First-principles data

| Crystal | Method | Remark | Result |
|---|---|---|---|
| hexagonal ZnO(112̄0) with an α-Pt₂Si(112) overlayer | r²SCAN+rVV10 | this method failed a lab check: work of separation | work of separation 1.56 J m⁻² |
| cubic BP(110) with a hexagonal TaB₂(101̄2) overlayer | r²SCAN+rVV10 | this method failed a lab check: work of separation | work of separation 2.51 J m⁻² |
| orthorhombic perovskite-type LaInO₃(001)–Rh(001) interface | r²SCAN+rVV10 | this method failed a lab check: a work of adhesion's change between two substrates | work of separation 2.16 J m⁻²; work of adhesion (capped at twice the metal surface energy) 2.16 J m⁻²; θc 107 deg |
| P4/nmm BiOBr(001) on P-421m BaTe3(001) | r²SCAN+rVV10 | - | work of separation 0.186 J m⁻²; shortest film–substrate distance 3.74 Å; interface dipole (ID) 0.243 eV |
| orthorhombic Pt₃Ge₂(100) with a fcc Au(111) overlayer | r²SCAN+rVV10 | - | work of separation 2.58 J m⁻²; shortest film–substrate distance 2.67 Å; ΔΦ (Au relative to Pt₃Ge₂) 0.0949 eV |
| cubic BaTe(100) with a cubic VH₂(111) overlayer | r²SCAN+rVV10 | this method failed a lab check: work of separation | work of separation 0.525 J m⁻² |
| P63/mmc Mg(0001) on P4/mmm MnPt(101) | r²SCAN+rVV10 | - | work of separation 2.45 J m⁻²; shortest film–substrate distance 2.57 Å; ΔΦ (Mg relative to MnPt) -1.12 eV |
| Nb₃TeI₇ (2L) | r²SCAN+rVV10 | - | work of separation 0.262 J m⁻²; tangential interface stiffness (Kt) 14.3 GPa/nm; interlayer distance between facing atomic planes 3.08 Å |